1. cyclo[C(C(CH2)2)CH(O)CHC(C)CHCH]* + O* → cyclo[C(C(CH)(CH2))CH(O)CHC(C)CHCH]* + OH* on Ru(0001): rev-vdW-DF2 (remark: not checked against measurements) reaction energy (each species adsorbed separately) 0.98 eV
2. surface reaction N(CH3)2(ads) + CH3OH(ads) → HN(CH3)2(ads) + CH3O(ads) on Mo(110): rev-vdW-DF2 (remark: not checked against measurements) reaction energy (each species adsorbed separately) -0.82 eV
3. clean Si(001)-(2×1), reaction H2O(g) → OH* + H* (dissociative adsorption; OH goes to the Si atom and H to the Ge atom) at neighbouring atoms of two dimers in one row (bare Si and bare Ge), 2.36 nm² cell: HSE06-D3(BJ)//r²SCAN+rVV10 (remark: not checked against measurements; the path was followed in a higher electronic state) reaction energy (from the separated reactants to the product) -1.94 eV
4. hydroxylated m-ZrO2(-111), bridging OH coverage 4.5 nm⁻², reaction O-H* + MoO2Cl2 → O-MoO2Cl* + HCl at a full inhibitor layer of (dimethylamino)trimethylsilane (bound by SiMe3(NMe2) + H* → SiC3H9* + C2H7N; 3.0 per nm²), less one molecule per cell,, 1.33 nm² cell: optB88-vdW//r²SCAN+rVV10 (remark: not checked against measurements) reaction energy (from the separated reactants to the separated products) -1.31 eV
5. elementary step CH3CH2CH2CH3* → CH3CH2CH2CH2* + H* on Si-terminated MoSi2(10-11) (hexagonal phase): optB88-vdW//rev-vdW-DF2 (remark: not checked against measurements) reaction energy (each species adsorbed separately) -0.23 eV
6. surface dissociation step TiI2* + * → TiI* + I* on N/Ti-terminated TiN(100): r²SCAN+rVV10//rev-vdW-DF2 (remark: this method puts whole depositions too far uphill) reaction energy (each species adsorbed separately) 1.00 eV
7. surface dissociation step SiClI3* + * → SiClI2* + I* on Ni/Si-terminated NiSi(111): optB88-vdW//rev-vdW-DF2 (remark: not checked against measurements) reaction energy (each species adsorbed separately) -1.78 eV
8. dried amorphous SiO2, with strained, exposed Si and 1.4 free OH per nm², reaction Ge2H6 → GeH2(GeH3)* + H* (opening one of the surface's Si-O bonds), 1.45 nm² cell: HSE06-D3(BJ)//r²SCAN+rVV10 (remark: not checked against measurements; one patch of a glass that a learned potential made; the slab has a lower form) reaction energy (from the separated reactants to the adsorbed products) -1.23 eV
9. β-Ga2O3(010), hydroxylated, terminal OH 5.8 nm⁻², bridging OH 5.8 nm⁻², reaction O-H* + O-GaEt2* → (O)2GaEt* + C2H6 (later ligand exchange; following O-H* + GaEt3 → O-GaEt2* + C2H6; the grafted Ga is bonded to one O and one OH of the surface), 1.37 nm² cell: ωB97M-V//r²SCAN+rVV10 (remark: not checked against measurements) reaction energy (to the separated products) -0.18 eV, reaction energy (to the separated products, at the best site found) -0.28 eV, reaction energy (to the adsorbed products, before desorption) -0.60 eV, desorption energy of the gaseous product 0.42 eV
10. Al(CH3)ClI* dissociation to Al(CH3)Cl* + I* on the (110) face of the γ phase of TiAl, Al-terminated: RPBE//rev-vdW-DF2 (remark: this method puts whole depositions too far uphill) reaction energy (each species adsorbed separately) -0.03 eV
11. splitting of chemisorbed N(CH3)3 into adsorbed CH3N(CH2)CH3 and a hydrogen adatom on Al-terminated Al3Ti(110): RPBE//rev-vdW-DF2 (remark: not checked against measurements) reaction energy (each species adsorbed separately) 0.49 eV
12. CH2CHCCH2* → CH2CCHCH* + H* on Rh(111): r²SCAN+rVV10//rev-vdW-DF2 (remark: not checked against measurements; the slab's lower magnetic state isn't used) reaction energy (each species adsorbed separately) -0.22 eV